Relaxed structures from a DFT study of the reaction B-N + HBr → B-Br + H-N of one molecule with one B-N bond in amorphous sp²-bonded BN

They can include metastable forms, forms that only their symmetry keeps from distorting, and reference structures, such as a clean host or a free molecule. Many lattices were held, and may come from another functional. Learned potentials proposed many of the starting structures, and made any amorphous part.

A cell of the film after the reaction (66 B, 1 Br, 1 H and 66 N atoms), relaxed in r2SCAN+rVV10:
134
Lattice="10.8452 0.2062 -0.0122 0.2051 10.6247 0.0853 -0.0116 0.0853 10.9186" pbc="T T T"
N 4.726 0.269 0.085
N 6.756 1.64 0.11
B 10.394 2.677 0.231
N 2.483 3.768 0.224
B 3.381 4.918 0.322
N 10.783 1.322 0.618
B 1.033 7.728 0.582
B 1.368 1.169 0.909
N 10.564 7.464 0.861
B 10.133 10.771 0.904
N 8.856 4.994 1.007
B 5.653 5.647 0.953
N 0.1 3.512 1.133
B 3.189 8.931 1.112
B 1.491 3.717 1.334
N 4.444 4.929 1.29
B 6.94 1.255 1.489
B 4.993 10.554 1.542
N 1.988 8.217 1.585
B 10.009 4.587 1.787
B 8.1 6.023 1.754
N 6.663 5.949 1.964
N 4.069 9.577 2.06
N 5.805 0.663 2.239
N 1.965 1.233 2.22
B 10.033 7.622 2.177
N 8.118 1.718 2.269
N 9.743 10.365 2.303
B 2.864 2.398 2.474
B 4.511 4.116 2.502
N 4.24 2.627 2.64
N 2.153 3.725 2.594
N 8.859 6.934 2.638
B 5.444 1.866 2.931
B 8.879 0.728 2.979
B 1.522 7.904 2.97
N 10.917 8.314 3.132
N 10.222 4.961 3.186
B 10.737 9.722 3.179
B 7.797 2.641 3.331
B 1.695 0.433 3.411
B 6.236 5.755 3.365
N 5.297 4.676 3.549
B 3.898 9.7 3.529
N 6.427 2.587 3.729
B 9.515 6.12 3.68
B 10.214 3.725 4.028
B 1.753 3.954 3.966
N 2.259 7.343 4.045
N 0.679 10.447 4.047
N 2.965 0.127 4.077
N 8.91 3.136 4.209
B 3.677 7.471 4.431
N 4.431 8.714 4.409
B 5.763 3.654 4.467
N 8.938 0.724 4.585
N 0.68 3.124 4.575
N 2.493 4.973 4.613
N 6.744 6.389 4.614
B 1.705 6.2 4.838
H 8.532 10.602 5.023
N 9.319 6.302 5.101
B 10.494 0.355 5.182
B 8.67 2.11 5.245
N 4.32 6.442 5.165
B 3.23 0.544 5.427
B 1.127 2.079 5.447
B 7.93 6.005 5.372
B 5.657 6.927 5.432
B 3.488 5.354 5.58
N 2.561 1.794 5.805
B 4.841 9.091 5.776
N 5.732 3.62 5.908
N 0.88 6.057 6.038
N 0.118 1.263 6.117
B 10.295 6.183 6.176
B 7.176 3.796 6.289
N 4.366 10.376 6.337
N 7.987 2.53 6.415
N 5.683 8.074 6.403
N 7.678 5.105 6.518
Br 10.236 9.312 6.496
B 5.223 2.47 6.674
N 5.966 1.25 7.013
N 3.159 5.217 7
B 2.767 2.066 7.248
B 1.78 5.673 7.19
B 4.966 0.205 7.417
B 7.295 1.69 7.414
B 0.35 1.31 7.544
N 9.762 5.933 7.519
N 4.05 2.6 7.589
B 8.371 5.575 7.69
B 5.577 7.75 7.833
B 4.282 5.521 7.886
N 1.672 1.673 8.108
N 4.556 6.897 8.39
N 5.238 4.58 8.512
N 1.238 5.861 8.517
N 10.177 1.277 8.586
B 10.648 5.955 8.64
N 6.658 8.216 8.724
N 7.774 1.804 8.756
B 4.609 3.295 8.768
N 5.149 10.165 8.792
N 7.548 5.886 8.868
B 9.156 2.226 9.093
B 6.479 9.551 9.145
B 6.24 5.452 9.289
B 7.654 7.347 9.275
B 1.726 0.976 9.397
N 1.322 10.242 9.512
B 10.741 10.801 9.53
B 1.945 6.527 9.614
B 4.465 6.574 9.847
B 7.314 1.034 9.897
B 2.022 9.073 9.925
N 7.523 10.179 9.883
N 10.061 5.819 9.964
N 4.443 2.643 10.072
N 9.501 3.245 10.105
N 1.337 7.782 10.059
N 8.712 7.947 10.074
B 4.378 10.117 10.092
B 8.682 9.404 10.216
N 3.189 6.087 10.298
B 9.351 4.73 10.536
N 5.709 6.182 10.483
N 2.188 1.502 10.641
B 3.035 2.677 10.591
B 9.793 7.122 10.597
N 3.364 9.194 10.555
N 9.842 10.211 10.597
B 5.281 1.63 10.653

A cell of the film after the reaction (66 B, 1 Br, 1 H and 66 N atoms), relaxed in r2SCAN+rVV10:
134
Lattice="10.8452 0.2062 -0.0122 0.2051 10.6247 0.0853 -0.0116 0.0853 10.9186" pbc="T T T"
N 4.723 0.294 0.131
N 6.761 1.657 0.155
B 10.399 2.682 0.256
N 2.479 3.768 0.266
B 3.372 4.924 0.372
N 10.791 1.332 0.594
B 1.03 7.745 0.633
B 1.373 1.173 0.909
N 10.567 7.459 0.917
B 10.147 10.775 0.869
B 5.644 5.662 1.003
N 8.842 4.999 1.053
N 0.086 3.522 1.165
B 3.187 8.949 1.167
N 4.436 4.943 1.339
B 1.476 3.727 1.367
B 6.942 1.269 1.543
N 1.975 8.252 1.64
B 4.995 10.568 1.584
B 9.999 4.597 1.831
B 8.088 6.037 1.8
N 6.652 5.963 2.014
N 4.078 9.585 2.108
N 1.977 1.246 2.223
B 10.023 7.633 2.228
N 5.799 0.676 2.281
N 8.11 1.749 2.31
N 9.745 10.4 2.28
B 2.856 2.426 2.494
B 4.515 4.127 2.545
N 2.13 3.741 2.629
N 4.23 2.645 2.673
N 8.846 6.946 2.684
B 8.912 0.77 3.021
B 5.425 1.87 2.977
B 1.503 7.929 3.02
N 10.223 4.986 3.23
N 10.896 8.335 3.182
B 10.722 9.747 3.155
B 1.747 0.438 3.403
B 7.76 2.673 3.362
B 6.228 5.767 3.416
N 5.293 4.685 3.596
B 3.917 9.716 3.575
B 9.503 6.141 3.729
N 6.396 2.584 3.783
B 1.716 3.984 3.992
N 0.718 10.443 4.013
N 3 0.17 4.108
B 10.169 3.75 4.068
N 2.239 7.366 4.093
N 8.823 3.241 4.248
N 9.104 0.847 4.536
B 5.744 3.658 4.515
B 3.66 7.484 4.472
N 4.417 8.726 4.463
N 0.652 3.132 4.604
N 2.45 4.994 4.662
N 6.729 6.401 4.668
B 10.484 0.653 4.913
B 1.678 6.23 4.888
B 8.63 2.116 5.221
N 9.304 6.32 5.157
N 4.302 6.45 5.196
B 7.914 6.011 5.425
B 3.25 0.577 5.466
B 1.175 2.101 5.456
B 5.638 6.936 5.48
B 3.461 5.371 5.62
N 2.594 1.842 5.844
B 4.827 9.1 5.831
N 5.715 3.633 5.955
N 0.199 1.209 6.081
N 0.859 6.102 6.097
B 10.278 6.165 6.232
B 7.17 3.795 6.318
N 7.977 2.514 6.436
N 4.358 10.392 6.388
N 5.657 8.078 6.458
N 7.659 5.105 6.568
B 5.192 2.502 6.731
N 3.14 5.245 7.043
N 5.929 1.285 7.083
B 1.764 5.707 7.244
B 2.748 2.112 7.297
B 7.266 1.703 7.447
B 4.952 0.217 7.472
B 0.38 1.314 7.484
N 9.759 5.86 7.57
N 4.019 2.636 7.655
B 8.36 5.553 7.746
Br 10.142 9.145 7.706
H 9.388 0.818 7.788
B 4.263 5.544 7.932
B 5.563 7.76 7.89
N 1.618 1.715 8.142
N 10.07 1.245 8.419
N 4.534 6.915 8.446
N 5.219 4.599 8.558
N 1.226 5.88 8.573
B 10.639 5.951 8.694
N 7.764 1.797 8.8
B 4.596 3.321 8.827
N 6.646 8.211 8.785
N 5.142 10.165 8.84
N 7.535 5.872 8.927
B 9.126 2.267 9.136
B 6.465 9.545 9.21
B 6.225 5.452 9.339
B 10.685 10.447 9.321
B 1.693 0.981 9.423
B 7.609 7.327 9.379
N 1.323 10.25 9.531
B 1.935 6.547 9.67
B 4.451 6.584 9.9
B 7.303 1.027 9.957
N 10.044 5.828 10.014
B 2.038 9.097 9.971
N 7.499 10.17 9.968
N 4.453 2.668 10.128
N 9.501 3.251 10.128
N 1.351 7.806 10.121
B 4.376 10.137 10.144
N 8.621 7.905 10.249
B 8.642 9.371 10.318
N 3.177 6.094 10.353
N 5.699 6.191 10.53
B 3.039 2.684 10.627
B 9.333 4.741 10.58
N 3.367 9.215 10.613
N 9.849 10.162 10.583
N 2.2 1.505 10.65
B 5.287 1.652 10.704
B 9.754 7.107 10.691

A cell of the film after the reaction (66 B, 1 Br, 1 H and 66 N atoms), relaxed in r2SCAN+rVV10:
134
Lattice="10.9926 0.2315 -0.1493 0.2331 10.9581 -0.2662 -0.1488 -0.2657 10.8609" pbc="T T T"
N 9.106 0.774 -0.109
N 10.712 7.411 -0.022
B 9.371 7.896 0.011
N 8.11 7.155 0.144
B 8.21 1.863 0.167
B 9.012 10.515 0.336
B 0.116 5.767 0.445
B 3.016 3.267 0.733
N 7.793 4.628 0.75
B 5.236 8.635 0.701
N 3.807 8.802 0.727
B 3.147 0.834 0.822
N 3.916 2.103 0.812
B 7.978 6.049 1.082
N 7.993 2.21 1.524
N 3.252 4.382 1.611
B 6.83 10.543 1.581
N 8.283 10.727 1.616
B 5.071 2.066 1.704
N 0.864 5.576 1.702
N 6.154 9.202 1.735
B 3.148 9.618 1.725
N 5.712 0.734 1.835
B 7.924 3.596 1.817
B 2.329 5.492 1.857
N 3.352 0.03 2.032
N 2.886 6.685 2.441
B 8.182 1.143 2.489
B 4.431 4.288 2.492
N 8.266 6.311 2.491
N 2.137 9.128 2.62
B 4.557 0.457 2.719
Br 0.506 0.745 2.778
N 5.122 3.035 2.797
B 4.235 6.691 2.898
B 1.961 7.724 2.856
B 9.022 5.172 3.028
B 0.309 6.073 3.032
B 6.127 8.553 3.015
N 8.395 3.904 3.131
N 4.929 5.465 3.085
B 1.236 10.008 3.324
N 4.861 7.881 3.405
N 10.346 5.396 3.477
B 7.533 6.873 3.582
N 0.831 7.271 3.657
H 3.749 10.092 3.809
N 8.482 1.482 3.876
N 7.298 8.327 3.906
B 8.953 2.877 3.966
N 4.821 1.021 4.057
B 5.188 2.418 4.169
B 5.526 5.519 4.428
N 6.845 5.955 4.613
B 4.435 8.453 4.646
N 0.733 9.596 4.597
N 4.367 9.9 4.59
B 10.378 4.747 4.777
B 0.53 8.177 4.792
N 9.997 3.321 4.877
B 4.899 0.092 5.09
B 8.938 0.746 5.074
B 7.652 8.264 5.311
N 10.328 0.966 5.514
N 5.329 2.913 5.546
N 4.579 5.301 5.561
B 0.588 10.705 5.589
B 10.703 2.353 5.672
B 7.729 5.948 5.731
N 8.587 7.162 5.663
N 4.118 7.791 5.846
N 8.434 10.936 5.783
N 10.399 5.554 5.943
B 9.972 6.958 5.872
N 11.005 7.99 5.941
B 7.109 10.388 6.033
B 4.52 3.982 6.119
B 3.886 6.378 6.199
N 5.749 0.355 6.31
N 6.964 8.993 6.388
B 5.809 2.048 6.735
N 0.778 2.472 6.74
N 8.055 4.961 6.707
N 1.387 -0.012 6.845
B 9.486 4.825 6.831
B 4.452 8.653 6.966
B 2.513 9.89 7.116
N 3.985 10.036 7.233
B 8.961 10.909 7.175
B 1.49 1.352 7.339
N 3.612 3.743 7.265
N 2.957 6.151 7.316
B 0.641 8.046 7.332
B 4.592 0.241 7.364
N 2.021 8.567 7.414
N 7.013 2.702 7.546
N 4.66 1.613 7.71
B 0.539 3.614 7.657
B 7.583 4.032 7.738
B 2.72 4.761 7.742
B 6.633 8.315 7.705
N 10.133 4.053 7.835
B 3.524 2.426 7.885
N 9.201 9.659 7.878
B 2.698 7.407 8.047
N 5.277 7.978 7.964
N 8.876 1.085 8.331
N 2.362 1.699 8.447
N 1.497 4.354 8.467
N 10.974 8.132 8.513
B 10.519 9.569 8.481
B 7.792 2.021 8.59
N 7.5 8.059 8.815
B 8.593 8.936 8.986
N 8.166 4.525 9.088
B 9.659 4.539 9.103
N 0.119 10.493 9.223
B 4.745 7.653 9.26
N 3.301 7.543 9.367
B 9.618 0.531 9.495
B 2.054 1.645 9.831
B 1.085 3.958 9.825
N 7.56 2.409 9.983
N 10.725 4.697 10.142
B 7.014 7.482 10.102
B 0.36 7.866 10.084
B 1.284 10.241 10.097
B 7.687 3.824 10.256
N 5.611 7.648 10.417
N 9.082 9.033 10.411
B 2.779 8.262 10.501
N 1.417 8.829 10.516
N 1.88 2.952 10.553
N 1.989 0.381 10.652

A cell of the film with the gas or its products, at a minimum along the reaction's path (66 B, 1 Br, 1 H and 66 N atoms), relaxed in r2SCAN+rVV10:
134
Lattice="10.8452 0.2062 -0.0122 0.2051 10.6247 0.0853 -0.0116 0.0853 10.9186" pbc="T T T"
N 4.67 0.259 0.088
N 6.742 1.567 0.108
B 10.389 2.63 0.245
N 2.451 3.758 0.24
B 3.342 4.906 0.348
H 6.355 7.763 0.485
N 10.761 1.273 0.617
B 0.962 7.728 0.604
B 1.335 1.143 0.934
N 10.489 7.462 0.871
B 10.087 10.738 0.937
N 8.871 4.904 1.047
B 5.628 5.529 1.004
B 3.122 8.936 1.138
N 0.099 3.445 1.171
N 4.388 4.89 1.326
B 1.478 3.7 1.354
B 6.903 1.224 1.508
Br 6.853 8.669 1.515
N 1.917 8.215 1.603
B 4.924 10.564 1.554
B 10.025 4.526 1.833
B 8.093 5.88 1.813
N 6.662 5.72 2.022
N 3.952 9.627 2.083
N 5.723 0.705 2.243
B 9.971 7.566 2.2
N 1.896 1.227 2.261
N 8.066 1.691 2.301
N 9.7 10.348 2.326
B 2.791 2.377 2.527
N 2.128 3.746 2.628
B 4.364 4.102 2.567
N 4.153 2.608 2.702
N 8.838 6.823 2.674
B 8.865 0.729 3.042
B 5.377 1.884 2.95
B 1.46 7.888 2.984
N 10.262 4.925 3.23
N 10.851 8.267 3.159
B 10.676 9.681 3.184
B 7.73 2.653 3.327
B 1.677 0.397 3.43
B 6.171 5.656 3.409
N 5.141 4.666 3.62
B 3.846 9.709 3.553
N 6.361 2.616 3.731
B 9.518 6.066 3.721
B 1.679 3.958 3.996
N 0.666 10.372 4.049
N 2.934 0.138 4.119
B 10.168 3.685 4.057
N 2.211 7.349 4.059
N 8.812 3.201 4.205
B 3.63 7.474 4.445
N 4.393 8.712 4.415
B 5.678 3.644 4.501
N 9.062 0.814 4.55
N 0.64 3.062 4.607
N 6.689 6.319 4.641
N 2.394 4.978 4.673
B 10.438 0.614 4.942
B 1.648 6.228 4.872
N 9.292 6.291 5.134
B 8.605 2.095 5.197
N 4.254 6.445 5.19
B 7.899 5.964 5.39
B 3.224 0.549 5.461
B 1.15 2.04 5.485
B 5.606 6.89 5.452
B 3.424 5.356 5.609
N 2.577 1.81 5.848
B 4.817 9.078 5.784
N 5.696 3.612 5.944
N 0.169 1.148 6.119
N 0.841 6.132 6.094
B 10.259 6.185 6.218
B 7.149 3.767 6.288
N 7.956 2.506 6.39
N 5.642 8.046 6.415
N 4.356 10.366 6.352
N 7.656 5.074 6.539
B 5.188 2.474 6.72
N 3.12 5.226 7.037
N 5.931 1.256 7.053
B 1.746 5.695 7.232
B 2.749 2.069 7.297
B 4.944 0.197 7.436
B 7.274 1.699 7.411
B 0.336 1.244 7.542
N 4.023 2.609 7.646
N 9.728 5.915 7.552
B 8.336 5.543 7.711
B 4.244 5.519 7.929
B 5.536 7.738 7.851
N 1.643 1.656 8.135
N 4.526 6.894 8.439
N 10.138 1.217 8.566
N 5.201 4.585 8.564
N 1.201 5.84 8.562
N 7.756 1.869 8.748
B 10.612 5.925 8.674
N 6.633 8.197 8.723
B 4.585 3.295 8.82
N 5.116 10.13 8.797
N 7.514 5.876 8.885
B 9.152 2.214 9.083
B 6.473 9.553 9.096
B 7.667 7.344 9.217
B 6.212 5.455 9.325
B 1.703 0.962 9.423
N 1.3 10.224 9.533
B 10.721 10.794 9.572
B 1.907 6.515 9.655
N 7.56 10.205 9.72
B 7.312 1.042 9.86
B 4.434 6.571 9.897
N 10.025 5.79 9.997
N 8.752 7.957 9.953
B 1.995 9.053 9.952
N 4.427 2.639 10.12
N 9.521 3.211 10.11
N 1.29 7.77 10.085
B 8.682 9.41 10.138
B 4.352 10.088 10.105
N 3.157 6.084 10.336
B 3.016 2.66 10.628
B 9.357 4.68 10.572
N 5.687 6.172 10.553
B 9.766 7.12 10.578
N 3.338 9.16 10.576
N 9.81 10.197 10.616
N 2.162 1.487 10.675
B 5.261 1.601 10.665

A cell of the film with the gas or its products, at a minimum along the reaction's path (66 B, 1 Br, 1 H and 66 N atoms), relaxed in r2SCAN+rVV10:
134
Lattice="10.8452 0.2062 -0.0122 0.2051 10.6247 0.0853 -0.0116 0.0853 10.9186" pbc="T T T"
N 4.657 0.258 0.068
N 6.732 1.554 0.105
B 10.367 2.63 0.203
N 2.446 3.753 0.239
B 3.334 4.907 0.351
N 10.753 1.278 0.586
B 0.975 7.711 0.579
B 1.325 1.153 0.916
N 10.507 7.437 0.852
B 10.093 10.736 0.916
N 8.842 4.919 1.002
B 5.624 5.559 0.978
N 10.907 3.659 1.109
B 3.127 8.924 1.115
B 1.438 3.704 1.327
N 4.38 4.921 1.334
Br 6.915 8.736 1.44
B 6.871 1.214 1.511
B 4.885 10.589 1.538
N 1.926 8.201 1.578
B 9.985 4.521 1.794
B 8.082 5.909 1.771
N 6.655 5.774 1.999
N 3.95 9.621 2.066
N 5.662 0.743 2.23
N 1.893 1.24 2.244
B 9.987 7.566 2.175
N 8.038 1.663 2.306
N 9.729 10.359 2.311
B 2.762 2.42 2.513
N 2.05 3.751 2.606
B 4.402 4.133 2.565
N 8.837 6.838 2.645
N 4.119 2.661 2.723
H 6.852 8.387 2.829
B 8.866 0.717 3.031
B 5.333 1.91 2.952
B 1.471 7.886 2.96
N 10.862 8.267 3.136
N 10.216 4.907 3.196
B 10.694 9.685 3.169
B 7.707 2.627 3.33
B 1.683 0.404 3.411
B 6.195 5.683 3.391
B 3.85 9.712 3.535
N 5.191 4.68 3.611
N 6.341 2.604 3.734
B 9.506 6.063 3.69
B 10.141 3.68 4.044
B 1.649 3.966 3.979
N 2.222 7.36 4.041
N 0.678 10.372 4.041
N 2.942 0.142 4.098
N 8.794 3.182 4.202
B 3.64 7.479 4.424
N 4.411 8.716 4.394
N 9.063 0.799 4.542
B 5.688 3.647 4.501
N 0.617 3.082 4.612
N 2.406 4.982 4.628
N 6.706 6.365 4.619
B 1.661 6.231 4.843
B 10.441 0.609 4.931
N 9.298 6.292 5.107
B 8.602 2.078 5.198
N 4.263 6.445 5.165
B 3.215 0.549 5.445
B 7.905 5.973 5.372
B 5.609 6.904 5.438
B 1.135 2.049 5.475
B 3.428 5.352 5.576
N 2.563 1.808 5.831
B 4.81 9.08 5.775
N 5.695 3.605 5.94
N 0.158 1.151 6.106
N 0.85 6.122 6.061
B 10.268 6.178 6.188
B 7.15 3.759 6.28
N 4.336 10.359 6.345
N 7.952 2.493 6.394
N 5.634 8.051 6.406
N 7.661 5.07 6.509
B 5.183 2.459 6.705
N 5.922 1.238 7.03
N 3.126 5.207 7
B 1.755 5.683 7.2
B 2.738 2.061 7.28
B 4.938 0.182 7.424
B 7.261 1.67 7.402
B 0.326 1.238 7.528
N 9.738 5.904 7.523
N 4.016 2.588 7.63
B 8.347 5.531 7.687
B 5.533 7.719 7.84
B 4.253 5.495 7.893
N 1.631 1.653 8.12
N 4.524 6.866 8.412
N 10.128 1.198 8.547
N 5.21 4.559 8.52
N 1.214 5.834 8.529
B 10.625 5.914 8.644
N 7.739 1.804 8.743
N 6.634 8.167 8.712
B 4.581 3.283 8.798
N 5.122 10.11 8.784
N 7.528 5.842 8.867
B 9.13 2.185 9.062
B 6.465 9.513 9.104
B 7.659 7.31 9.222
B 6.219 5.415 9.301
B 1.698 0.958 9.408
N 1.3 10.217 9.514
B 1.917 6.505 9.629
B 10.719 10.778 9.55
N 7.536 10.155 9.776
B 7.296 1.002 9.872
B 4.444 6.53 9.871
B 1.996 9.046 9.93
N 10.042 5.773 9.967
N 8.752 7.928 9.951
N 4.423 2.644 10.109
N 9.493 3.201 10.07
N 1.295 7.76 10.058
B 8.69 9.377 10.14
B 4.35 10.078 10.088
N 3.158 6.07 10.32
B 9.34 4.677 10.53
N 5.683 6.107 10.508
B 3.008 2.663 10.615
B 9.778 7.094 10.56
N 3.335 9.155 10.558
N 9.817 10.177 10.6
N 2.155 1.488 10.657
B 5.252 1.603 10.652

A cell of the film after the reaction (66 B, 1 Br, 1 H and 66 N atoms), relaxed in r2SCAN+rVV10:
134
Lattice="10.8452 0.2062 -0.0122 0.2051 10.6247 0.0853 -0.0116 0.0853 10.9186" pbc="T T T"
N 4.692 0.307 0.072
N 6.754 1.629 0.129
B 10.398 2.673 0.238
H 3.331 6.878 0.221
N 2.527 3.689 0.285
B 3.385 4.849 0.44
N 10.759 1.316 0.607
B 0.938 7.829 0.62
Br 5.781 8.045 0.581
B 1.338 1.169 0.9
N 10.504 7.486 0.899
B 10.1 10.772 0.908
N 8.911 4.953 1.028
B 5.794 5.267 1.08
B 3.051 9.098 1.132
N 0.133 3.484 1.167
B 1.514 3.704 1.373
N 4.482 4.794 1.377
B 6.918 1.248 1.517
B 4.916 10.631 1.541
N 1.871 8.362 1.615
B 10.044 4.562 1.825
B 8.126 5.89 1.835
N 6.743 5.601 2.131
N 3.931 9.73 2.078
N 5.765 0.669 2.236
N 1.898 1.263 2.233
B 9.967 7.607 2.212
N 8.082 1.716 2.298
N 9.691 10.356 2.285
B 2.814 2.385 2.539
B 4.418 4.043 2.634
N 2.173 3.776 2.657
N 8.814 6.887 2.671
N 4.176 2.555 2.772
B 8.86 0.726 3.022
B 5.404 1.82 3.003
B 1.444 7.933 2.982
N 10.228 4.958 3.23
N 10.839 8.298 3.183
B 10.668 9.71 3.158
B 1.668 0.438 3.404
B 7.746 2.638 3.358
B 6.224 5.596 3.493
B 3.829 9.761 3.547
N 5.196 4.598 3.684
B 9.52 6.124 3.72
N 6.385 2.534 3.796
B 1.735 3.985 4.032
N 2.228 7.31 3.981
N 0.661 10.408 4.009
N 2.91 0.173 4.121
B 10.167 3.718 4.063
N 8.828 3.187 4.234
B 3.656 7.47 4.34
N 4.363 8.743 4.39
N 9.051 0.782 4.53
N 0.646 3.108 4.599
B 5.718 3.58 4.555
N 6.736 6.306 4.704
N 2.423 4.963 4.8
B 10.433 0.619 4.914
B 1.705 6.257 4.894
N 9.357 6.355 5.145
N 4.312 6.451 5.052
B 8.623 2.056 5.207
B 7.979 5.951 5.413
B 5.631 6.905 5.439
B 3.19 0.566 5.469
B 1.13 2.067 5.461
B 3.498 5.438 5.65
N 2.547 1.827 5.833
B 4.734 9.07 5.786
N 5.753 3.596 5.989
N 0.141 1.175 6.085
N 0.937 6.276 6.139
B 10.356 6.264 6.221
B 7.211 3.713 6.302
N 7.971 2.428 6.412
N 5.538 8.035 6.425
N 4.302 10.362 6.373
N 7.809 4.985 6.499
B 5.18 2.475 6.737
N 5.891 1.243 7.092
N 3.27 5.516 7.111
B 2.706 2.121 7.269
B 1.855 5.879 7.297
B 4.931 0.156 7.445
B 7.258 1.656 7.434
B 0.29 1.303 7.507
N 9.836 5.939 7.54
N 3.976 2.662 7.601
B 8.463 5.509 7.665
B 5.648 7.779 7.855
N 1.584 1.747 8.106
B 4.394 5.63 8.057
N 10.091 1.264 8.526
N 5.285 4.543 8.488
N 1.28 5.894 8.615
N 6.85 8.23 8.558
B 10.695 5.946 8.682
N 4.852 6.908 8.7
N 7.726 1.841 8.776
B 4.577 3.307 8.768
N 7.632 5.83 8.809
N 5.155 10.042 8.797
B 9.121 2.241 9.087
B 7.796 7.322 9.137
B 6.542 9.529 9.091
B 6.388 5.191 9.258
B 1.659 1.01 9.368
N 1.252 10.28 9.432
B 10.684 10.828 9.505
B 1.868 6.552 9.798
N 7.553 10.186 9.835
B 7.306 1.041 9.912
B 1.936 9.139 9.92
N 10.099 5.809 10
N 8.797 7.95 9.976
N 4.439 2.637 10.057
N 9.514 3.246 10.104
B 5.386 6.799 10.091
N 1.261 7.856 10.102
B 4.352 10.115 10.104
B 8.708 9.402 10.169
N 2.155 1.478 10.627
B 5.285 1.644 10.649
B 3.042 2.619 10.604
B 9.382 4.722 10.557
N 6.002 5.628 10.579
B 9.816 7.126 10.597
N 3.234 9.317 10.577
N 9.835 10.219 10.592
N 2.937 6.127 10.693

A cell of the film with the gas or its products, at a minimum along the reaction's path (66 B, 1 Br, 1 H and 66 N atoms), relaxed in r2SCAN+rVV10:
134
Lattice="10.9926 0.2315 -0.1493 0.2331 10.9581 -0.2662 -0.1488 -0.2657 10.8609" pbc="T T T"
N 10.68 7.411 -0.084
B 9.327 7.876 -0.029
B 8.076 1.838 0.13
N 8.08 7.116 0.12
B 11.107 6.004 0.242
B 8.888 10.48 0.284
B 5.185 8.557 0.632
N 3.763 8.761 0.619
B 3.07 0.803 0.738
B 3.014 3.24 0.675
N 7.763 4.603 0.729
N 3.881 2.05 0.775
B 7.982 6.016 1.062
H 0.858 1.345 1.201
N 7.847 2.167 1.49
N 3.247 4.349 1.553
N 0.84 5.554 1.644
B 6.718 10.471 1.583
N 8.169 10.688 1.568
B 5.016 2.002 1.7
N 6.087 9.107 1.689
B 3.118 9.542 1.658
N 3.406 10.946 1.653
B 7.863 3.557 1.788
B 2.308 5.44 1.803
N 5.573 0.638 1.915
B 8.085 1.095 2.445
B 4.439 4.276 2.424
N 2.846 6.626 2.403
Br 0.441 1.91 2.463
N 8.334 6.265 2.454
N 2.239 9.024 2.635
B 4.314 0.441 2.688
N 5.101 3.006 2.759
B 1.903 7.657 2.773
B 4.195 6.696 2.857
B 9.05 5.098 2.981
N 4.938 5.48 2.978
B 0.28 6.031 2.989
B 6.076 8.491 2.988
N 8.389 3.846 3.083
N 10.378 5.287 3.434
N 4.785 7.896 3.419
B 7.574 6.831 3.531
N 0.76 7.254 3.584
N 8.454 1.417 3.817
N 7.278 8.28 3.826
B 8.923 2.81 3.923
B 2.214 9.687 3.918
N 4.416 1.051 4.008
B 5.062 2.362 4.126
B 5.511 5.523 4.331
N 6.841 5.894 4.534
N 3.573 9.92 4.46
B 4.139 8.519 4.553
B 4.583 10.916 4.642
B 10.379 4.662 4.74
B 0.501 8.184 4.719
N 0.974 9.551 4.67
N 9.951 3.241 4.865
B 8.862 0.677 5.037
B 7.658 8.188 5.229
N 10.278 0.851 5.486
N 5.369 2.939 5.456
N 4.549 5.314 5.458
N 8.607 7.074 5.484
B 7.732 5.893 5.637
B 0.617 10.646 5.596
B 10.65 2.255 5.658
N 5.633 10.801 5.66
N 8.241 10.966 5.745
B 9.978 6.908 5.756
N 4.038 7.821 5.787
B 6.935 10.253 5.84
N 10.427 5.511 5.885
N 10.933 7.999 5.852
B 4.511 4.001 6.017
B 3.863 6.386 6.114
N 7.044 8.87 6.336
B 5.804 2.32 6.745
N 0.741 2.417 6.708
N 8.072 4.996 6.69
B 9.504 4.832 6.797
N 1.35 -0.018 6.891
B 4.389 8.642 6.925
B 4.56 0.124 7.137
B 2.451 9.861 7.137
B 8.782 10.916 7.127
N 3.661 3.707 7.189
N 2.942 6.115 7.226
B 1.502 1.339 7.314
B 0.555 8.051 7.266
N 3.9 10.004 7.252
N 1.936 8.529 7.378
N 4.758 1.51 7.503
N 6.938 2.819 7.542
B 0.527 3.583 7.593
B 6.639 8.218 7.616
B 7.605 4.115 7.737
B 2.735 4.72 7.657
B 3.616 2.351 7.766
N 10.128 4.04 7.795
N 5.26 7.952 7.877
N 9.078 9.687 7.854
B 2.65 7.373 7.962
N 8.729 1.1 8.276
N 2.456 1.683 8.366
N 1.509 4.32 8.374
N 10.867 8.149 8.441
B 10.407 9.584 8.42
B 7.682 2.049 8.572
N 7.484 7.937 8.746
B 8.516 8.882 8.936
N 11 10.736 9.019
N 8.183 4.53 9.077
B 9.681 4.536 9.069
B 4.724 7.619 9.172
N 3.273 7.523 9.264
B 9.477 0.511 9.434
B 2.08 1.663 9.733
B 1.11 3.962 9.745
N 7.456 2.424 9.955
B 6.983 7.402 10.045
B 0.3 7.87 10.003
B 1.204 10.243 9.99
N 10.759 4.706 10.073
B 7.656 3.826 10.236
N 5.578 7.584 10.34
B 2.743 8.256 10.388
N 1.374 8.835 10.403
N 8.993 9.004 10.364
N 1.917 2.96 10.459
N 1.9 0.405 10.557
N 8.809 0.479 10.691
